{"compound": "Bi4SeTe5", "space_group": "C2/m", "method": "GGA-PBEsol", "a [angstrom]": 19.03, "b [angstrom]": 4.338, "lattice parameter c [angstrom]": 8.512, "calculated density [g/cc]": 7.571, "mean distance to the closest neighbouring atom [angstrom]": 2.957, "β (conventional cell) [deg]": 104.2}
{"compound": "Hg2Zn3CdS2Se4", "space_group": "P1", "method": "PET-OMat-S+D3(BJ) (machine-learned potential)", "average volume per atom [A^3/atom]": 24.5}